Simulation summary

[r²SCAN] monoclinic Cs4ZnHgCl8 in No. 6 (remark: doubtful): mh* (harmonic average over directions) = 1.294 m₀
[GGA-PBEsol] monoclinic ScAl2In3N6 in No. 10: mh* (harmonic average over directions) = 0.498 m₀
[LDA] orthorhombic SnGeSi2O8 in No. 47: mh* (harmonic average over directions) = 1.444 m₀
[LDA] PbGeBr2I2 in P2/m (remark: doubtful): mh* (harmonic average over directions) = 0.524 m₀
[GGA-PBEsol] cubic KNaBiNbO6 in No. 216 (remark: doubtful): mh* (harmonic average over directions) = 1.474 m₀
[GGA-PBE] rhombohedral Zn5CdS2Se4 in No. 146: mh* (harmonic average over directions) = 0.297 m₀
[TPSS] monoclinic YScTaNbO8 in No. 3 (remark: doubtful): mh* (harmonic average over directions) = 2.729 m₀
[GGA-PBEsol] orthorhombic Sc3Al2N5 in No. 71: mh* (harmonic average over directions) = 0.392 m₀
[PBE+D3(BJ)] MgZn2Si3N6 in Cm (remark: doubtful): mh* (harmonic average over directions) = 0.714 m₀
[PBE+D3(BJ)] rhombohedral MgZnGe2O6 in No. 146: mh* (harmonic average over directions) = 2.220 m₀
[r²SCAN+D3(BJ)] BiSbI6 in R3: mh* (harmonic average over directions) = 1.386 m₀
[r²SCAN] V2MoO8, sheet: mh* (harmonic average over directions) = 5.698 m₀
[r²SCAN+D3(BJ)] Al3Ga3As4Sb2 in Cm: mh* (harmonic average over directions) = 0.174 m₀
[GGA-PBE] monoclinic Na4SiGeS6 in No. 8: mh* (harmonic average over directions) = 1.589 m₀
[GGA-PBE] orthorhombic Ca2Ti2O5S in No. 38 (remark: doubtful): mh* (harmonic average over directions) = 0.968 m₀
[r²SCAN] cubic Tl6TaNbSe8 in No. 215 (remark: doubtful): mh* (harmonic average over directions) = 0.787 m₀